First-principles data

one-shot HSE06 on r²SCAN+rVV10 orbitals and geometries run on a free-standing (001) film of 6 cation layers cut from brookite (Pbca) TiO2, indexed on a 9.2 × 5.4 × 5.1 Å cell, bare (remark: not checked against measurements; these methods wrongly put other TiO2 phases below rutile) finished: energy relative to bulk rutile (P42/mnm) = 202.4 meV per cation, bulk energy of the corresponding polymorph with respect to rutile (P42/mnm) = -42.7 meV per cation